Simulation summary

wurtzite gallium phosphide (P63mc) / PET-MAD-S 1.6 (machine-learned potential) / bulk modulus K 79 GPa; vs measured: GaP (zincblende, F-43m): bulk modulus = 88 GPa
NiCoB2 (P21/m) / GGA-PBEsol / minimum first-shell coordination distance d_min of Co 2.089 Å / distance from Co to its farthest first-shell neighbor 2.127 Å